* ordered W₀.₇₅Mo₀.₂₅Mn₂ in P3m1, #156, neutral W-on-Mn antisite (site 4 of 4), 36 atoms per supercell: DFT-r2SCAN average DOS within approximately ±0.4 eV of the Fermi level 1.178 states/eV per atom
* manganese silicide (Mn₅Si₃) in P6₃/mcm, #193, substitutional Ga impurity at the Si site, site fraction 1/12: DFT-r2SCAN average DOS within approximately ±0.4 eV of the Fermi level 0.424 states/eV per atom, spin polarisation in the vicinity of the Fermi level -18.24 %, total magnetic moment per cell 56.53 μ_B, largest single-site spin moment (m_max) 3.386 μ_B
* β-tantalum heminitride, substitutional S impurity at the N site (site 2 of 2), site fraction 1/9: HISS+SOC average DOS within approximately ±0.4 eV of the Fermi level 0.309 states/eV per atom
* Ba2AuIn4Ge3 in P-4m2, neutral Ba vacancy, 30-atom cell: DFT-r2SCAN average DOS within approximately ±0.4 eV of the Fermi level 0.373 states/eV per atom
* Ti-Nb-Mo compound TiNb₂Mo₅ in I4/mmm, #139: SCAN+rVV10 average DOS within approximately ±0.4 eV of the Fermi level 0.769 states/eV per atom
* Ba3Sr3Ca in P63/m: DFT-r2SCAN average DOS within approximately ±0.4 eV of the Fermi level 1.480 states/eV per atom
* palladium germanide (Pd₃Ge) in I4/mcm, #140: MS-PBEl average DOS within approximately ±0.4 eV of the Fermi level 0.340 states/eV per atom
* Yb-Co-In compound YbCoIn₅ in P4/mmm, #123, substitutional Pb impurity at the In site (12-fold site), site fraction 1/20: HISS (remark: doubtful) average DOS within approximately ±0.4 eV of the Fermi level 0.313 states/eV per atom
* Y2IrNi3As4 in P-4m2: SCAN+rVV10 average DOS within approximately ±0.4 eV of the Fermi level 0.465 states/eV per atom
* Y-Ga-Bi compound Y₁₀Ga₃Bi₃ in P6̄2m, #189: DFT-HSE06 average DOS within approximately ±0.4 eV of the Fermi level 0.485 states/eV per atom
* Ti5GaSi2 in I4/mcm, neutral Ga-on-Ti antisite (11-fold site), 32-atom cell: DFT-HSE06 average DOS within approximately ±0.4 eV of the Fermi level 0.716 states/eV per atom
* Zr-Ta-W compound ZrTaW₁₄ in Cmmm, #65: WC average DOS within approximately ±0.4 eV of the Fermi level 0.420 states/eV per atom
* ordered La₄Ge₂.₅Sn₀.₅ in I4̄, #82, neutral Sn-on-Ge antisite (site 1 of 2), 28 atoms per supercell: DFT-PBEsol average DOS within approximately ±0.4 eV of the Fermi level 0.632 states/eV per atom
* Ti-Sn compound Ti₁₇Sn in Pmmm, #47, intermediate pair: DFT-PBEsol average DOS within approximately ±0.4 eV of the Fermi level 1.130 states/eV per atom, E(pair) − E(isolated defects) -0.001 eV
* niobium gallium carbide MAX phase, substitutional W impurity at the Nb site, site fraction 1/16: DFT-HSE06 average DOS within approximately ±0.4 eV of the Fermi level 0.311 states/eV per atom
* Mn3Co2Pt3Ni4 in P4mm, Ag substituting for Ni (next to 4 Mn, 4 Ni and 4 Pt), 12.5% Ag: DFT-PBEsol average DOS within approximately ±0.4 eV of the Fermi level 1.171 states/eV per atom, spin polarisation in the vicinity of the Fermi level 11.75 %, total magnetic moment per cell 28.09 μ_B, largest single-site spin moment (m_max) 3.493 μ_B
* L12 Pt3Sn in Pm-3m, Be substituting for Pt, 4.17% Be: DFT-HSE06 average DOS within approximately ±0.4 eV of the Fermi level 0.212 states/eV per atom
* ordered Ta₀.₅Nb₀.₅Pt₂ in Cmmm, #65: DFT-r2SCAN average DOS within approximately ±0.4 eV of the Fermi level 0.389 states/eV per atom, ΔE_mix vs. I4/mmm TaPt₂ and I4/mmm NbPt₂ 0.010 meV per atom
* hafnium silicide (Hf₃Si₂) in P4/mbm, #127, neutral native Hf interstitial, 30 atoms per supercell: r2SCAN+SOC average DOS within approximately ±0.4 eV of the Fermi level 0.466 states/eV per atom
* Ti₄Ta₄C₇N in C2/m, #12, two dopants in close proximity: DFT-PBEsol average DOS within approximately ±0.4 eV of the Fermi level 0.297 states/eV per atom
* A15 Ta₃Au: DFT-HSE06 average DOS within approximately ±0.4 eV of the Fermi level 0.906 states/eV per atom
* La-Cu-Ga-Al compound La₂Cu₃Ga₄Al in P4̄m2, #115: MVS average DOS within approximately ±0.4 eV of the Fermi level 0.430 states/eV per atom
* Y-Fe-Al compound Y₂Fe₃Al in R3̄m, #166, neutral Y vacancy defect, 24 atoms per supercell: DFT-HSE06 average DOS within approximately ±0.4 eV of the Fermi level 0.601 states/eV per atom, spin polarisation in the vicinity of the Fermi level -30.26 %, largest single-site spin moment (m_max) 3.071 μ_B
* ordered Hf₀.₂₅Zr₀.₂₅Ti₀.₅N in P4/mmm, #123: MS2 average DOS within approximately ±0.4 eV of the Fermi level 0.429 states/eV per atom
* NbPt9Zn2 in P4/mmm, neutral Pt vacancy (site 3 of 4), 24-atom cell: DFT-r2SCAN average DOS within approximately ±0.4 eV of the Fermi level 0.628 states/eV per atom
* Ti₂CF₂ MXene, neutral C vacancy defect, 35 atoms per supercell: HSE06+D3(BJ) average DOS within approximately ±0.4 eV of the Fermi level 0.342 states/eV per atom
* Hf-Ta-Ir compound Hf₂TaIr in P4/mmm, #123, neutral Ta-on-Ir antisite, 32 atoms per supercell: HSE03 average DOS within approximately ±0.4 eV of the Fermi level 0.783 states/eV per atom
* trigonal BaSi2 in P-3m1, W substituting for Ba, 1 in 9: vdW-DF2 average DOS within approximately ±0.4 eV of the Fermi level 0.435 states/eV per atom
* titanium ruthenium arsenide (Ti₅Ru₆As) in Immm, #71: DFT-HSE06 average DOS within approximately ±0.4 eV of the Fermi level 0.383 states/eV per atom
* Ca-Mg-Au compound CaMg₂Au₂ in I4/mmm, #139: v2-sregTM average DOS within approximately ±0.4 eV of the Fermi level 0.439 states/eV per atom
* La₆GeTe₃S₂ in C2/m, #12: HISS average DOS within approximately ±0.4 eV of the Fermi level 0.361 states/eV per atom
* magnesium iridium phosphide (MgIrP) in P2₁/c, #14, substitutional Pt impurity at the Ir site, 12.5% Pt doping: r2SCAN+rVV10 average DOS within approximately ±0.4 eV of the Fermi level 0.209 states/eV per atom